Computed values

| formula | system | functional | remark | result |
|---|---|---|---|---|
| N_O near the a-Al<sub>2</sub>O<sub>3</sub>/a-InGaZnO<sub>4</sub> interface | at a depth of 6.6 Å in amorphous InGaZnO<sub>4</sub> from interface 2 | HSE06 | one site in one model; a metastable level; includes a wider rearrangement of the stack; this method missed its lab check | transition level above valence band of amorphous InGaZnO4 (0/-1) 1.01 eV |
| C replacing O, plus added H, near the interface of an amorphous HfO<sub>2</sub> layer on amorphous InGaZnO<sub>4</sub> | at a depth of 3.7 Å in amorphous InGaZnO<sub>4</sub> from interface 2 | TASK | one site in one model; one charge is only metastable; the passivant doesn't stay bonded at the defect; includes a wider rearrangement of the stack; its depth differs with its charge; the same calculation in HSE06 missed its lab check | transition level above valence band of amorphous InGaZnO4 (+5/+4) 4.03 eV |
| N_O near the a-SiO<sub>2</sub>/a-InGaZnO<sub>4</sub> interface | distance to interface 1 = 1.3 Å, in a-InGaZnO<sub>4</sub>, nearest neighbors 1 × Ga, 2 × In | r2SCAN | one site in one model; one charge is only metastable; the glass itself may hold the carrier; includes a wider rearrangement of the stack; not converged with the cell's size; an unsure charge correction; the same calculation in HSE06 missed its lab check | transition level above valence band of amorphous InGaZnO4 (+4/+3) 1.59 eV |